DFT results

PBE predicts that orthorhombic ordered NbAl0.5Ga2.5 (space group Cmmm) has a mean distance from Al to its 12 nearest neighbours of 2.836 Å.